## orthorhombic CoFeLa in No. 74
PBEsol+DMFT results
maximum dynamically screened moment of a d shell in the paramagnetic state: 1.964 μB
maximum short-time (τ = 0) d-shell moment: 2.439 μB
quasiparticle mass enhancement: 3.756

## rhombohedral Al2Co3Ta3 in No. 155
PBEsol+DMFT results
maximum dynamically screened moment of a d shell in the paramagnetic state: 0.131 μB
maximum short-time (τ = 0) d-shell moment: 1.443 μB
quasiparticle mass enhancement: 1.200

## cubic AlAgPtRu in No. 216
PBEsol+DMFT results
maximum dynamically screened moment of a d shell in the paramagnetic state: 0.454 μB
maximum short-time (τ = 0) d-shell moment: 1.553 μB
quasiparticle mass enhancement: 1.294

## orthorhombic MnPt6Fe5 in No. 65
PBEsol+DMFT results
maximum dynamically screened moment of a d shell in the paramagnetic state: 3.870 μB
maximum short-time (τ = 0) d-shell moment: 3.987 μB

## tetragonal CuCoTi in No. 107, at 7.5 GPa
PBEsol+DMFT results
maximum dynamically screened moment of a d shell in the paramagnetic state: 0.319 μB
maximum short-time (τ = 0) d-shell moment: 1.619 μB
quasiparticle mass enhancement: 1.408

## tetragonal Al3CuRu in No. 107, +6.75% shear strain between [110] and [001]
PBEsol+DMFT results
maximum dynamically screened moment of a d shell in the paramagnetic state: 0.074 μB
maximum short-time (τ = 0) d-shell moment: 1.367 μB
quasiparticle mass enhancement: 1.045

## cubic MgNi7 in No. 225, -0.5% biaxial strain in the (001) plane
PBEsol+DMFT results
maximum dynamically screened moment of a d shell in the paramagnetic state: 0.261 μB
maximum short-time (τ = 0) d-shell moment: 1.028 μB
quasiparticle mass enhancement: 2.124

## Pd4CuAg in C2/m, on the lattice of Pd4CuIn
PBEsol+DMFT results
maximum dynamically screened moment of a d shell in the paramagnetic state: 0.085 μB
maximum short-time (τ = 0) d-shell moment: 0.634 μB
quasiparticle mass enhancement: 1.115

## rhombohedral Mo2W3Ta2 in No. 166, -2% biaxial strain in the (0001) plane
PBEsol+DMFT results
maximum dynamically screened moment of a d shell in the paramagnetic state: 0.000 μB
maximum short-time (τ = 0) d-shell moment: 1.707 μB
quasiparticle mass enhancement: 1.019

## hexagonal PdCo3 in No. 187
PBEsol+DMFT results
maximum dynamically screened moment of a d shell in the paramagnetic state: 1.077 μB
maximum short-time (τ = 0) d-shell moment: 1.710 μB
quasiparticle mass enhancement: 2.646

## CaCuO2 in Cmmm, at 12 GPa
PBEsol+DMFT results
maximum dynamically screened moment of a d shell in the paramagnetic state: 0.759 μB
maximum short-time (τ = 0) d-shell moment: 0.907 μB

## orthorhombic Co5Mn in No. 65
PBEsol+DMFT results
maximum dynamically screened moment of a d shell in the paramagnetic state: 2.291 μB
maximum short-time (τ = 0) d-shell moment: 2.908 μB